DFT results

Crystal, Symmetry, Functional, Remark, Magnetic moment per atom [μ_B/atom]
BiCuVO6, P1, r2SCAN+rVV10, -, 0.00
NiSn2O5, Pmn21, r2SCAN+U+rVV10, -, 0.00
ZnZrN, P4/nmm, r2SCAN meta-GGA, -, 0.00
Sr2Cu2IrO5, Cmmm, r2SCAN meta-GGA, -, 0.00
Sc3AlN4, R-3m, r2SCAN meta-GGA, -, 0.00
InTiO3, P-3, r2SCAN+U, -, 0.00
rock-salt tantalum carbide, Fm-3m, r2SCAN meta-GGA, -, 0.00
MnAl4, Cmcm, r2SCAN meta-GGA, -, 0.00
Ga2Sn2O5, Ccc2, r2SCAN+rVV10, -, 0.00
loellingite iron diarsenide, -, r2SCAN meta-GGA, -, 0.00
LaBN2, P-1, r2SCAN+rVV10, -, 0.00
LaTiRuO6, P312, r2SCAN meta-GGA, -, 0.00
K8MnGa4Al3O16(OH)4, P1, r2SCAN meta-GGA, -, 0.00
CuNi2O3, C2/c, r2SCAN+U, -, 0.00
Ca3Sn, Pm-3m, r2SCAN meta-GGA, -, 0.00
Ag2MnSe3S, P21/m, r2SCAN+rVV10, -, 0.00
SrSc2TiS6, Cmcm, r2SCAN meta-GGA, -, 0.00
Cu2Zr2O5, Immm, r2SCAN meta-GGA, -, 0.00
Pt2ZrSe4, R-3m, r2SCAN+rVV10, -, 0.00
BaNiAlSi2, Imm2, r2SCAN meta-GGA, -, 0.00
Na3MoO4F, Pnma, r2SCAN+rVV10, -, 0.00
MgNiFeSnSe4, P63mc, r2SCAN+rVV10, the magnetic order is undecided, 0.25
Mn3C, P6322, r2SCAN meta-GGA, -, 0.00
InHfPSe6, C2/m, r2SCAN+rVV10, -, 0.00